HSE06 hybrid DFT run on diamond cubic Si, Pt interstitial defect, charge +1, spin 1/2, about C2h symmetry, nucleus: Si with 4 Si at 2.32 to 2.60 Å and 1 Pt at 2.41 Å, 2.6 Å from the atom with the most spin, mean of 4 alike (remark: probably depends on the cell's size; the isotropic part lacks core polarization) finished: smallest-magnitude principal value of the ²⁹Si hyperfine tensor = -2.15 MHz, ²⁹Si hyperfine parameter A_2 (principal values ordered by magnitude) = 8.12 MHz, ²⁹Si A-tensor eigenvalue of greatest magnitude = 8.49 MHz